Computed values

1. ordered Ga0.2Al0.8Sb(100) surface (Imm2, #44), d_slab = 4.3 Å: PBE+D3(BJ) ionisation energy 4.9 eV
2. orthorhombic dicadmium stannate(010) surface, d_slab = 10.0 Å: DFT (PBEsol) ionisation energy 6.0 eV
3. ordered GeS0.5Se0.25Te0.25 (Pm, #6), 2D form, layer number N = 1: DFT (PBE) (remark: doubtful) ionisation energy 4.1 eV
4. ordered In0.5Al0.5N(11-20) surface (P3m1, #156), d_slab = 6.6 Å: DFT (LDA) ionisation energy 5.7 eV
5. InBNSb(11-20) surface (P3m1, #156), d_slab = 7.2 Å: rev-vdW-DF2 ionisation energy 4.4 eV
6. gamma-indium(II) selenide (R3m, #160), 2D form, 2L: r²SCAN+D3(BJ) ionisation energy 5.9 eV
7. InGaAsP (Pmc21), (010) surface, 7.2 Å film: PW91 ionisation energy 4.9 eV
8. ordered GaSe0.5S0.5 (P3m1, #156), 2D form, layer number N = 1: DFT (LDA) (remark: doubtful) ionisation energy 6.0 eV